At the SevenNet-0 (machine-learned potential) level, Fe$_2$Ti$_4$CN (space group P-3m1) shows a bulk modulus of 153 GPa.

At the MACE-MPA-0 (machine-learned potential) level, Al$_2$CoMo (space group P4/mmm) shows a volume of 13.3 Å³ per atom.

According to MACE-MPA-0 (machine-learned potential), NdSe (space group Fm-3m) (constrained to the NdTe lattice) has a longitudinal speed of sound in a polycrystal of 2.921 km/s, a transverse speed of sound in a polycrystal of 1.655 km/s and an elastic Debye temperature of 172.3 K.

According to PBE, AgFe (space group Cmmm) has a net magnetic moment of 1.38 μB per atom.

At the r²SCAN level, MoHf$_2$N$_3$ (space group Immm) (under 12 GPa pressure) shows a lattice constant a of 3.098 Å, a lattice constant b of 4.407 Å, a lattice constant c of 9.392 Å, a density of 12.82 g/cm³ and a mean distance to the nearest neighbour of 2.177 Å.

At the PBE level, TaBiO$_4$ (space group I4$_1$/amd) shows an energy relative to the Cmmm structure of -21.26 meV/atom.

According to rVV10, SnSe (space group Cmcm) (-0.5% strain applied along the [100] axis) has an energy relative to the unstrained cell of 0.132 meV/atom and a uniaxial stress, positive in tension of -0.287 GPa.

At the PW91 level, Ir3Ge7-type Mo$_3$Sb$_7$ (under 3 GPa pressure) (remark: doubtful) shows a density of states within about 0.4 eV of the Fermi level of 0.720 states/eV per atom.

According to PBE, H$_2$NbBiO$_6$ (space group R-3) (remark: doubtful) has a hole mass (harmonic mean over directions) of 0.934 m_e.

According to MACE-MPA-0 (machine-learned potential), AlGa$_4$InP$_6$ (space group R3) (ε$_{biax}$ = -2% in the (0001) plane) has a volume of 21.2 Å³ per atom.

According to PBEsol, Co4GeSi3 (space group R3) (remark: doubtful: it includes the strain energy of another functional's geometry) has a formation energy of -0.59 eV per atom.

According to PBEsol, GaAlMg$_{14}$ (space group Amm2) (strained +1.5% in shear between [100] and [001]) (remark: doubtful) has an energy relative to the unstrained cell of 0.173 meV/atom.